{"compound": "slab model of the orthorhombic Pca21 HfO2 (100) surface (free-standing, 6 cation layers)", "system": "polar axis c, with 4 H2O taken up on each face per 25 Å² cell", "method": "PBEsol on r²SCAN+rVV10 geometries", "remark": "the same calculation in r2SCAN+rVV10 missed its lab check", "γ_surf (mean of both faces, relative to the crystal and free H2O at 0 K) [J/m²]": -1.09, "energy of adsorption on the initially bare film, per H2O (negative when energetically favoured) [eV]": -1.074}
{"compound": "slab model of the orthorhombic Pca21 ZrO2 (110) surface (free-standing, 8 cation layers)", "system": "polar axis c, with 3 H2O taken up on each face per 37 Å² cell", "method": "LDA on r²SCAN+rVV10 geometries", "remark": "the same calculation in r2SCAN+rVV10 missed its lab check", "γ_surf (mean of both faces, relative to the crystal and free H2O at 0 K) [J/m²]": -0.70, "energy of adsorption on the initially bare film, per H2O (negative when energetically favoured) [eV]": -1.877}
{"compound": "slab model of the orthorhombic Pca21 Hf0.5Zr0.5O2 (111) surface (free-standing, 2 cation layers)", "system": "polar axis c, Hf and Zr in alternate planes, with 4 H2O taken up on each face and 1 × (H⁺ taken off on the positive face and H⁺ added on the negative face) per 45 Å² cell", "method": "r²SCAN on r²SCAN+rVV10 geometries", "remark": "not checked against measurements", "γ_surf (mean of both faces, relative to the crystal and free H2O at 0 K) [J/m²]": -0.30, "E_rel w.r.t. monoclinic P21/c bulk and H2O(g) at 0 K [meV per cation]": -161.5, "parent-crystal ΔE vs. bulk monoclinic (P21/c) [meV per cation]": 54.6, "energy change per cell on H2O uptake, relative to the bare film (negative if favourable) [eV]": -9.094}
{"compound": "intermetallic CuAl(001) slab", "space_group": "C2/m, no. 12", "system": "outer planes as cut: Al/Al/Cu2/AlCu at depths of 0.0/0.2/1.5/2.8 Å, axes: 12.1 × 4.1 × 6.9 Å", "method": "r²SCAN+rVV10//rev-vdW-DF2", "remark": "not checked against measurements", "γ_surf (at mid-range chemical potentials) [J/m²]": 1.87}